First-principles data

HSE06 ΔSCF on r2SCAN geometries gives an O atom (neighbours Ga at 1.83 Å (which has 4 O), In at 2.14 Å (6 O), Zn at 2.15 Å (4 O), In at 2.59 Å (5 O)) in amorphous InGaZnO$_{4}$ with a low mass density of 5.53 g cm⁻³ (melt-quench model no. 7, without defects) (remark: not checked against measurements; a learned potential made the glass) a core-level O 1s binding-energy shift (relative to its element's mean in the defect-free film) of 0.13 eV.